Calculated properties

AlZn<sub>3</sub>Zr<sub>4</sub> (P4/mmm), (110) face, slab thickness = 10.8 Å by DFT-r2SCAN -> density of states within about 0.2 eV of the Fermi energy 0.947 states/eV per atom
Ir3RhAl4 (I4/mmm) by optB88-vdW -> density of states within about 0.2 eV of the Fermi energy 0.295 states/eV per atom
GaPdCaSr (Amm2), (110) face, slab thickness = 10.7 Å by DFT-PBEsol -> density of states within about 0.2 eV of the Fermi energy 0.734 states/eV per atom
Ta2WC3 (I4/mmm), (001) surface, 19.8 Å film by r²SCAN+rVV10+SOC -> density of states within about 0.2 eV of the Fermi energy 0.353 states/eV per atom
YNiCuSi2 (I-4m2), (100) surface, 5.9 Å film by DFT (LDA) -> density of states within about 0.2 eV of the Fermi energy 0.681 states/eV per atom
Ag<sub>5</sub>Pt<sub>7</sub> (P2/m), (100) face, slab thickness = 11.9 Å by r²SCAN+SOC -> density of states within about 0.2 eV of the Fermi energy 0.813 states/eV per atom
GaAgAu<sub>2</sub>Sc<sub>4</sub> (R-3m), (11-20) face, slab thickness = 7.1 Å by vdW-DF2 -> density of states within about 0.2 eV of the Fermi energy 0.977 states/eV per atom
Au2Cu (P-62m), (10-10) surface, 19.5 Å film by DFT-r2SCAN -> density of states within about 0.2 eV of the Fermi energy 0.282 states/eV per atom
Au<sub>2</sub>Sc<sub>2</sub>Mg (P4/mbm), (100) face, slab thickness = 7.6 Å by DFT-r2SCAN -> density of states within about 0.2 eV of the Fermi energy 0.768 states/eV per atom
Sc<sub>4</sub>O (Cmce) by DFT-r2SCAN -> density of states within about 0.2 eV of the Fermi energy 1.517 states/eV per atom
In<sub>5</sub>ZnRh<sub>2</sub> (P4<sub>2</sub>/m), (001) face, slab thickness = 10.7 Å by DFT-r2SCAN -> density of states within about 0.2 eV of the Fermi energy 0.442 states/eV per atom
MoVTi<sub>2</sub>C<sub>4</sub> (R3m) by DFT-HSE06 -> density of states within about 0.2 eV of the Fermi energy 0.346 states/eV per atom
BaPd2Au (R-3m), (11-20) surface, 4.6 Å film by SCAN+rVV10 -> density of states within about 0.2 eV of the Fermi energy 0.506 states/eV per atom
RhCrTi<sub>2</sub> (P4/mmm), (110) face, slab thickness = 6.4 Å by r²SCAN+rVV10 -> density of states within about 0.2 eV of the Fermi energy 0.776 states/eV per atom, spin polarization near E<sub>F</sub> -51.30 %, maximum local spin moment 3.115 Bohr magnetons
In<sub>2</sub>AuNi, film, in (11-20) orientation,, thickness ≈ 8 Å, Sn substituted for the outermost In by DFT-r2SCAN -> density of states within about 0.2 eV of the Fermi energy 0.517 states/eV per atom
YbNiAl (P-62m), (10-10) surface, 17.1 Å film by DFT-HSE06 (remark: doubtful) -> density of states within about 0.2 eV of the Fermi energy 0.465 states/eV per atom